DFT results

DFT-r2SCAN predicts that Y3Ag8 (C2/m) has a reflectance (450 nm) of 49 %, a reflectance (550 nm) of 55 %, a reflectance (633 nm) of 57 % and a reflectance (650 nm) of 58 %.
DFT-r2SCAN predicts that Bi2ScO6 (P321) has a reflectance (450 nm) of 21 %, a reflectance (550 nm) of 20 %, a reflectance (633 nm) of 20 % and a reflectance (650 nm) of 20 %.
DFT-r2SCAN gives Ag2Ba3Zn4 (No. 12) a reflectance (450 nm) of 59 %, a reflectance (550 nm) of 67 %, a reflectance (633 nm) of 70 % and a reflectance (650 nm) of 70 %.
DFT-r2SCAN gives Ag3Sn4 (No. 12) a reflectance (450 nm) of 76 %, a reflectance (550 nm) of 80 %, a reflectance (633 nm) of 81 % and a reflectance (650 nm) of 81 %.